1. aminated monoclinic HfO$_2$(001) surface with 3.8 NH$_2$ and 3.8 OH groups per nm² (all in bridging sites), reaction N-H* + HfCl4 → N-HfCl3* + HCl at a full inhibitor layer of butanethiol (bound by BuSH + NH2* → C4H9S* + NH3; 3.8 per nm²), less one molecule per cell,, 1.06 nm² supercell, gas pressure 10 Pa: transition-state theory on ωB97M-V//r2SCAN+rVV10 (remark: not checked against measurements; an unconfirmed saddle; the slab has a lower form; with estimated vibrations) log10 k$_{fwd}$ (k$_{fwd}$ in s⁻¹, adsorbed reactant) at 250 °C -9.1
2. a-Al$_2$O$_3$ (F coverage: 7.2 nm⁻²), reaction Hf(MeCp)2Me(OMe) → Hf(MeCp)2(OMe)* + Me* (Hf(MeCp)2Me(OMe) = methoxo(methyl)bis(methylcyclopentadienyl)hafnium), 2.22 nm² supercell, gas pressure 10 Pa: transition-state theory on rev-vdW-DF2//r2SCAN+rVV10 (remark: this method missed its lab check on sticking probabilities; a lower path may exist; a structure isn't fully relaxed; one patch of a glass that a learned potential made; the slab has a lower form; with estimated vibrations) log10 k$_{fwd}$ (k$_{fwd}$ in s⁻¹, adsorbed reactant) at 250 °C -2.5
3. Mo(110)-(2×1)-O (0.5 ML, threefold hollow sites), reaction Ru(dmbd)(CO)3 → C9H9O3Ru* + H* (by C-H scission, on the surface's metal atoms; Ru(dmbd)(CO)3 = tricarbonyl(2,3-dimethylbutadiene)ruthenium), 1.12 nm² supercell, gas pressure 10 Pa: transition-state theory on optB88-vdW//r2SCAN+rVV10 (remark: r2SCAN+rVV10 missed its lab check on sticking probabilities; includes a rearrangement of the surface) log10 k$_{fwd}$ (k$_{fwd}$ in s⁻¹, adsorbed reactant) at 250 °C -2.5
4. pristine Ru(0001), reaction RuO4 → RuO3* + O* at a full inhibitor layer of 1-hexyne (bound by BuCCH → C6H9* + ½ H2; 6.3 per nm²), less one molecule per cell,, 1.57 nm² supercell, gas pressure 10 Pa: transition-state theory on optB88-vdW//r2SCAN+rVV10 (remark: not checked against measurements; a structure isn't fully relaxed; from a constrained structure, not a true saddle; the adsorbed precursor is ionized, so this holds only at about one per cell; the inhibitors move aside, over an unknown barrier; the top may be a constrained point on the way into the layer; with estimated vibrations) log10 k$_{fwd}$ (k$_{fwd}$ in s⁻¹, adsorbed reactant) at 250 °C 8.3